DFT results

formula  system  theory  remark  stable charge with the Fermi level at the VBM of monoclinic ZrO2 [e]  stable charge with the Fermi level at the CBM of monoclinic ZrO2 [e]
an O vacancy near the interface of monoclinic ZrO2(001) on amorphous SiO2  3.5 Å into the monoclinic ZrO2 from interface 2, at a site bonded to 3 Zr  r²SCAN  one site in one model; shallow levels aren't counted; the defect moves or rebonds away from this site; a nearby site is lower; a lower state of another sort isn't counted  2  0.00